Calculated properties

Q: What does LAK give for ordered MnS₀.₅Se₀.₅ (No. 187) (+1% uniaxial deformation along [11̄00])?
A: The magnetization M is 0.00 μB per atom.

Task: estimate the DFT-PBEsol result for Fe₂Ni (No. 65).
Answer: magnetization M 1.97 μB per atom